| Crystal | Space group | System | Method | Remark | net magnetization [μ_B/atom] |
|---|---|---|---|---|---|
| iron (Fe) | Fm-3m | (111)-oriented surface, d_slab = 9.8 Å | PBEsol | doubtful | 0.28 |
| MoVS3Te | Pm | - | PBE+D3(BJ) | - | 0.03 |
| Sc2VN3 | - | slab cut parallel to the (10-10) plane, approx. thickness: 8 Å, orientation: {211} (parent cubic basis), substitution: Lu for outermost Sc | PBE | - | 0.06 |
| Zr6MnTe2 | P-62m | - | revPBE | - | 0.18 |